Computed values

compound & case & theory & result \\
\hline
gaseous Ru(CO)4(NMe3)⁺ & doublet, cation of: tetracarbonyl(trimethylamine)ruthenium & ωB97X-D3(BJ) & net Hirshfeld charge on the Ru atom 0.31 e; minimum Hirshfeld fragment charge of one carbonyl ligand 0.07 e; highest net charge on an individual carbonyl ligand from Hirshfeld population analysis 0.09 e; Hirshfeld charge on the trimethylamine ligand 0.36 e; Hirshfeld ρ$_s$(Ru) 0.65; minimum Hirshfeld spin population on a single CO ligand 0.05 \\
gaseous Ru(allyl)Br & name: (allyl)bromoruthenium & ωB97X-D3(BJ) & net Hirshfeld charge on the Ru atom 0.42 e; allyl Hirshfeld charge -0.08 e; net Hirshfeld charge on the Br atom -0.35 e; Hirshfeld ρ$_s$(Ru) 1.93; Hirshfeld spin population on the allyl ligand 0.02; Hirshfeld ρ$_s$(Br) 0.06 \\
gaseous RuF(NH2) & name: amidofluororuthenium & ωB97X-D3(BJ) & net Hirshfeld charge on the Ru atom 0.56 e; net Hirshfeld charge on the F atom -0.37 e; stockholder (Hirshfeld) charge on the amido ligand -0.20 e; Hirshfeld ρ$_s$(Ru) 3.49; Hirshfeld ρ$_s$(F) 0.18; Hirshfeld spin population of the amido group 0.32 \\
gaseous RuH(CO)2⁻ & singlet, anion of: dicarbonylhydridoruthenium & ωB97X-D3(BJ) & net Hirshfeld charge on the Ru atom -0.07 e; net Hirshfeld charge on the H atom -0.28 e; minimum Hirshfeld fragment charge of one carbonyl ligand -0.34 e; highest net charge on an individual carbonyl ligand from Hirshfeld population analysis -0.31 e \\
gaseous Ru(chd)(CO)⁻ & doublet, anion of: carbonyl(1,3-cyclohexadiene)ruthenium & ωB97X-D3(BJ) & net Hirshfeld charge on the Ru atom 0.11 e; Hirshfeld charge on the 1,3-cyclohexadiene ligand -0.69 e; net Hirshfeld charge on coordinated CO -0.41 e; Hirshfeld ρ$_s$(Ru) 0.74; Hirshfeld spin population on the 1,3-cyclohexadiene ligand 0.11; Hirshfeld spin on the bound CO 0.15 \\
gaseous Ru(EtCp)2 & name: bis(ethylcyclopentadienyl)ruthenium & ωB97X-D3(BJ) & net Hirshfeld charge on the Ru atom 0.29 e; Hirshfeld charge on each ethylcyclopentadienyl ligand -0.15 e \\
gaseous Ru(CO)(PH3)⁻ & doublet, anion of: carbonyl(phosphine)ruthenium & ωB97X-D3(BJ) & net Hirshfeld charge on the Ru atom -0.36 e; net Hirshfeld charge on coordinated CO -0.45 e; Hirshfeld (stockholder) charge on the phosphane ligand -0.19 e; Hirshfeld ρ$_s$(Ru) 1.06; Hirshfeld spin on the bound CO -0.07; Hirshfeld spin on the phosphine ligand 0.01 \\
gaseous Ru(EtCp) & name: (ethylcyclopentadienyl)ruthenium & ωB97X-D3(BJ) & net Hirshfeld charge on the Ru atom 0.23 e; sum of Hirshfeld atomic charges over the ethylcyclopentadienyl ligand -0.23 e; Hirshfeld ρ$_s$(Ru) 0.87; Hirshfeld spin population on the ethylcyclopentadienyl ligand 0.13 \\
gaseous Ru(C4H6)⁺ & doublet, cation of: (butadiene)ruthenium & ωB97X-D3(BJ) & net Hirshfeld charge on the Ru atom 0.71 e; Hirshfeld charge on the butadiene ligand 0.29 e; Hirshfeld ρ$_s$(Ru) 1.02; Hirshfeld spin population on the butadiene ligand -0.02 \\
gaseous Ru(chd)(CO)2⁻ & doublet, anion of: dicarbonyl(1,3-cyclohexadiene)ruthenium & ωB97X-D3(BJ) & net Hirshfeld charge on the Ru atom 0.18 e; Hirshfeld charge on the 1,3-cyclohexadiene ligand -0.60 e; minimum Hirshfeld fragment charge of one carbonyl ligand -0.30 e; highest net charge on an individual carbonyl ligand from Hirshfeld population analysis -0.28 e; Hirshfeld ρ$_s$(Ru) 0.54; Hirshfeld spin population on the 1,3-cyclohexadiene ligand 0.17 \\
gaseous Ru(CO)3(NMe3) & name: tricarbonyl(trimethylamine)ruthenium & ωB97X-D3(BJ) & net Hirshfeld charge on the Ru atom 0.14 e; minimum Hirshfeld fragment charge of one carbonyl ligand -0.14 e; highest net charge on an individual carbonyl ligand from Hirshfeld population analysis -0.10 e; Hirshfeld charge on the trimethylamine ligand 0.24 e \\
gaseous RuBr & name: ruthenium monobromide & ωB97X-D3(BJ) & net Hirshfeld charge on the Ru atom 0.34 e; net Hirshfeld charge on the Br atom -0.34 e; Hirshfeld ρ$_s$(Ru) 2.90; Hirshfeld ρ$_s$(Br) 0.10 \\